DFT results

PET-MAD-S 1.6 (machine-learned potential) gives a Sn_Mg center (site 1 of 2) in tetragonal Mg3WPt12 (P4/mmm, #123) (1 out of 6) a substitution energy of 0.85 eV.

LDA gives a Ge_C center (4-fold site) in rhombohedral Zr2Al2Si2C5 (R-3m, #166) (1 out of 15) (remark: doubtful: it includes the strain energy of another functional's geometry) a substitution energy of 4.29 eV.

r²SCAN predicts that Cd substituting for Mg in MgRhGa (P31m) (1 in 9) has a substitution energy of 0.62 eV.

PBEsol predicts that Mn substituting for Ni in NbNi2Zn3 (P4/mmm) (1 in 8) has a substitution energy of 0.92 eV.